Computed values

| Compound | Symmetry | Case | Functional | Remark | Result |
|---|---|---|---|---|---|
| rutile (titania) | - | Ti-site Re, total magnetic moment 2 μB for q = +1 and 3 μB for q = 0, metastable configuration at q = +1 | HSE06 | the carrier changes its orbital on the way; depends on the cell's size; from an extrapolated curve; such barriers missed their lab check, and real ones can be far lower | classical thermal barrier for electron capture from the 1D configuration-coordinate model, starting charge state +1 0.03 eV |
| gallium(III) nitride | - | Ga vacancy next to N-site O, spin-polarized, total moment 1 μB at charge state +1 and 2 μB at charge state 0 | DD-r2SCAN | the spin is unsure; may be a broken-symmetry spin state; the carrier changes its orbital on the way; such barriers missed their lab check, and real ones can be far lower | classical barrier for hole capture at charge state 0 (configuration-coordinate diagram) 0.10 eV; Marcus barrier height for hole trapping at the defect with charge 0 0.13 eV |
| β-Ga2O3 | C2/m | S on O's site next to a vacancy of Ga, on the Ga site with 4 O neighbours at a mean 1.84 Å and the O site with 3 Ga neighbours at a mean 1.87 Å, net spin 0 μB at charge +3 and 1 μB at charge +2 | DD-r2SCAN | it has rearranged away from the named sites; the same atoms are lower as another defect; one charge is never the lowest (negative U); one vibration describes it poorly; the host also self-traps holes; such barriers missed their lab check, and real ones can be far lower | classical barrier for hole capture at charge state +2 (configuration-coordinate diagram) 1.21 eV |
| bixbyite indium sesquioxide | Ia-3, #206 | O-site Te, total magnetic moment 1 μB for q = +3 and 0 μB for q = +2, metastable configuration at q = +3 | r2SCAN | it has rearranged away from the named sites; one charge is never the lowest (negative U); the host also self-traps holes; such barriers missed their lab check, and real ones can be far lower | classical barrier for hole capture at charge state +2 (configuration-coordinate diagram) 0.15 eV |
| aluminium nitride | - | Al-site Ir, spin-polarized, total moment 1 μB at charge state -3 and 0 μB at charge state -4 | r2SCAN | an unsure charge correction; one charge would lose its carrier to a band; such barriers missed their lab check, and real ones can be far lower | classical thermal barrier for electron capture from the 1D configuration-coordinate model, starting charge state -3 0.26 eV; Eb (Marcus), electron capture, q = -3 0.24 eV |
| indium gallium zinc oxide | P2/m, #10 | In vacancy next to a Ga antisite on the Zn site, cations ordered, In site, first shell of 6 O with mean distance 2.19 Å, m_tot = 2 μB at q = +2 and 1 μB at q = +1 | HISS | the same atoms are lower as another defect; such barriers missed their lab check, and real ones can be far lower | classical thermal barrier for electron capture from the 1D configuration-coordinate model, starting charge state +2 0.42 eV; Eb (Marcus), electron capture, q = +2 0.46 eV; classical barrier for hole capture at charge state +1 (configuration-coordinate diagram) 0.00 eV; Marcus barrier height for hole trapping at the defect with charge +1 0.00 eV |
| tetragonal strontium titanium oxide | I4/mcm, #140 | Ti-site Cr, spin-polarized, total moment 2 μB at charge state 0 and 3 μB at charge state -1 | DD-r2SCAN | the carrier changes its orbital on the way; depends on the cell's size; may include a distortion of the host itself; from an extrapolated curve; such barriers missed their lab check, and real ones can be far lower | classical barrier for hole capture at charge state -1 (configuration-coordinate diagram) 0.02 eV |
| hexagonal germanium oxide | - | Ge-site P, spin-polarized, total moment 1 μB at charge state 0 and 0 μB at charge state -1 | DD-r2SCAN | one charge is never the lowest (negative U); such barriers missed their lab check, and real ones can be far lower | classical thermal barrier for electron capture from the 1D configuration-coordinate model, starting charge state 0 0.12 eV; Eb (Marcus), electron capture, q = 0 0.11 eV |
| gallium(III) arsenide | - | Ga-site Os, spin-polarized, total moment 0 μB at charge state +1 and 1 μB at charge state 0 | HSE06 | from an extrapolated curve; such barriers missed their lab check, and real ones can be far lower | classical thermal barrier for electron capture from the 1D configuration-coordinate model, starting charge state +1 0.31 eV |
| elemental silicon | - | substitutional Cd dopant, spin-polarized, total moment 1 μB at charge state -1 and 0 μB at charge state -2 | r2SCAN | the carrier changes its orbital on the way; such barriers missed their lab check, and real ones can be far lower | classical thermal barrier for electron capture from the 1D configuration-coordinate model, starting charge state -1 0.01 eV; Eb (Marcus), electron capture, q = -1 0.02 eV; Marcus barrier height for hole trapping at the defect with charge -2 1.16 eV |
| dicopper oxide | Pn-3m, #224 | H at an interstitial site, total magnetic moment 0 μB for q = +1 and 1 μB for q = 0, metastable configuration at q = +1 | r2SCAN | from an extrapolated curve; such barriers missed their lab check, and real ones can be far lower | classical thermal barrier for electron capture from the 1D configuration-coordinate model, starting charge state +1 1.31 eV |
| hafnium zirconate | Pc, #7 | Hf-site Rh, spin-polarized, total moment 1 μB at charge state 0 and 0 μB at charge state -1 | r2SCAN | such barriers missed their lab check, and real ones can be far lower | classical thermal barrier for electron capture from the 1D configuration-coordinate model, starting charge state 0 1.50 eV; Eb (Marcus), electron capture, q = 0 1.53 eV |
| 4H-SiC | P63mc | Cl on C's site next to interstitial C, on the hexagonal site of C, net spin 0 μB at charge +1 and 1 μB at charge 0, in a metastable form at charge +1 | HISS | it has rearranged away from the named sites; from an extrapolated curve; such barriers missed their lab check, and real ones can be far lower | classical thermal barrier for electron capture from the 1D configuration-coordinate model, starting charge state +1 0.09 eV |
| A-type lanthanum(III) oxide | - | La-site Bi, spin-polarized, total moment 0 μB at charge state +2 and 1 μB at charge state +1 | HISS | one charge is never the lowest (negative U); one vibration describes it poorly; the host also self-traps holes; such barriers missed their lab check, and real ones can be far lower | classical barrier for hole capture at charge state +1 (configuration-coordinate diagram) 0.02 eV; Marcus barrier height for hole trapping at the defect with charge +1 0.02 eV |
| monoclinic HfO2 | P21/c | Lu on Hf's site next to a vacancy of O, on the O site with 3 Hf neighbours at a mean 2.08 Å, net spin 1 μB at charge 0 and 0 μB at charge -1 | r2SCAN | such barriers missed their lab check, and real ones can be far lower | classical thermal barrier for electron capture from the 1D configuration-coordinate model, starting charge state 0 0.00 eV; Eb (Marcus), electron capture, q = 0 0.00 eV |
| m-zirconium oxide | - | Zr-site vanadium, spin-polarized, total moment 1 μB at charge state +2 and 0 μB at charge state +1 | r2SCAN | the same atoms are lower as another defect; one charge would lose its carrier to a band; the host also self-traps holes; from an extrapolated curve; such barriers missed their lab check, and real ones can be far lower | classical barrier for hole capture at charge state +1 (configuration-coordinate diagram) 0.32 eV; Marcus barrier height for hole trapping at the defect with charge +1 0.33 eV |
| β-Si3N4 | P63/m | vacancy of Si next to interstitial H, net spin 0 μB at charge -1 and 1 μB at charge -2, in a metastable form at charge -2 | HISS | a lower electronic state was found; one charge is never the lowest (negative U); the carrier moves to other atoms on the way, and a lower barrier may exist; one vibration describes it poorly; such barriers missed their lab check, and real ones can be far lower | classical thermal barrier for electron capture from the 1D configuration-coordinate model, starting charge state -1 0.01 eV; Eb (Marcus), electron capture, q = -1 0.01 eV |
| HfSiO4 | I41/amd | F on O's site, net spin 1 μB at charge 0 and 0 μB at charge -1 | DD-r2SCAN | one charge is never the lowest (negative U); such barriers missed their lab check, and real ones can be far lower | classical thermal barrier for electron capture from the 1D configuration-coordinate model, starting charge state 0 0.13 eV; Eb (Marcus), electron capture, q = 0 0.10 eV; Marcus barrier height for hole trapping at the defect with charge -1 1.70 eV |
| α-aluminium oxide | R-3c, #167 | O vacancy next to Al-site C, total magnetic moment 0 μB for q = +1 and 1 μB for q = 0, metastable configuration at q = 0 | DD-r2SCAN | one charge is never the lowest (negative U); from an extrapolated curve; such barriers missed their lab check, and real ones can be far lower | classical thermal barrier for electron capture from the 1D configuration-coordinate model, starting charge state +1 1.37 eV |
| rutile stannic oxide | P42/mnm, #136 | Sn-site Ir, spin-polarized, total moment 2 μB at charge state +1 and 1 μB at charge state 0 | HISS | such barriers missed their lab check, and real ones can be far lower | classical thermal barrier for electron capture from the 1D configuration-coordinate model, starting charge state +1 0.47 eV; Eb (Marcus), electron capture, q = +1 0.47 eV; classical barrier for hole capture at charge state 0 (configuration-coordinate diagram) 0.61 eV; Marcus barrier height for hole trapping at the defect with charge 0 0.58 eV |
| sinoite (disilicon dinitride oxide) | - | Si-site Cu, spin-polarized, total moment 1 μB at charge state -2 and 0 μB at charge state -3 | HSE06 | such barriers missed their lab check, and real ones can be far lower | classical thermal barrier for electron capture from the 1D configuration-coordinate model, starting charge state -2 0.03 eV; Eb (Marcus), electron capture, q = -2 0.01 eV |
| C-type yttrium(III) oxide | - | O interstitial, total magnetic moment 0 μB for q = 0 and 1 μB for q = -1, metastable configuration at q = 0 | r2SCAN | one charge is never the lowest (negative U); one vibration describes it poorly; such barriers missed their lab check, and real ones can be far lower | classical thermal barrier for electron capture from the 1D configuration-coordinate model, starting charge state 0 0.06 eV |
| germanium | - | substitutional P dopant next to a substitutional Bi dopant, spin-polarized, total moment 0 μB at charge state +2 and 1 μB at charge state +1 | DD-r2SCAN | one charge is never the lowest (negative U); the pair isn't bound at some charges; such barriers missed their lab check, and real ones can be far lower | classical barrier for hole capture at charge state +1 (configuration-coordinate diagram) 0.00 eV |
| gallium(III) phosphide | - | Ga-site Os, spin-polarized, total moment 0 μB at charge state +1 and 1 μB at charge state 0 | DD-r2SCAN | from an extrapolated curve; such barriers missed their lab check, and real ones can be far lower | classical thermal barrier for electron capture from the 1D configuration-coordinate model, starting charge state +1 1.77 eV |
| zircon-type ZrSiO4 | - | O-site N, total magnetic moment 2 μB for q = +3 and 1 μB for q = +2, metastable configuration at q = +2 | HSE06 | one charge is never the lowest (negative U); the same atoms are lower as another defect; from an extrapolated curve; such barriers missed their lab check, and real ones can be far lower | classical thermal barrier for electron capture from the 1D configuration-coordinate model, starting charge state +3 1.28 eV |
| wurtzite ZnO | P63mc | Au on Zn's site, net spin 1 μB at charge +2 and 0 μB at charge +1 | r2SCAN | one charge would lose its carrier to a band; depends on the cell's size; such barriers missed their lab check, and real ones can be far lower | classical barrier for hole capture at charge state +1 (configuration-coordinate diagram) 0.41 eV |
| indium(III) phosphide | - | In-site Ta, spin-polarized, total moment 1 μB at charge state +1 and 2 μB at charge state 0 | DD-r2SCAN | such barriers missed their lab check, and real ones can be far lower | classical thermal barrier for electron capture from the 1D configuration-coordinate model, starting charge state +1 0.40 eV; Eb (Marcus), electron capture, q = +1 0.37 eV; Marcus barrier height for hole trapping at the defect with charge 0 1.25 eV |
| cadmium(II) telluride | - | Cd-site Ru, total magnetic moment 1 μB for q = +1 and 2 μB for q = 0, metastable configuration at q = 0 | HISS | a lower electronic state was found; from an extrapolated curve; such barriers missed their lab check, and real ones can be far lower | classical thermal barrier for electron capture from the 1D configuration-coordinate model, starting charge state +1 1.09 eV; classical barrier for hole capture at charge state 0 (configuration-coordinate diagram) 0.01 eV |
| diamond (carbon) | - | substitutional Ti dopant, spin-polarized, total moment 1 μB at charge state +1 and 0 μB at charge state 0 | HSE06 | such barriers missed their lab check, and real ones can be far lower | classical barrier for hole capture at charge state 0 (configuration-coordinate diagram) 0.04 eV; Marcus barrier height for hole trapping at the defect with charge 0 0.04 eV |